## amorphous InGaZnO4, O atom (bonded to 1 In, 1 Ga and 1 Zn; 1.59 Å from the defect) at an O vacancy holding two H (charge +2; as one H on metal and a hydroxyl; the missing O was bonded to 2 In, 1 Ga and 1 Zn; nearest metals Ga at 2.0 Å, In at 2.2 Å, Zn at 2.5 Å, In at 2.5 Å and Zn at 3.2 Å)
r²SCAN results
remark: such values missed their lab check; a learned potential made the glass; the sign means little, as η is near 1
quadrupole coupling C_Q of ¹⁷O: -3.69 MHz
field-gradient asymmetry η: 1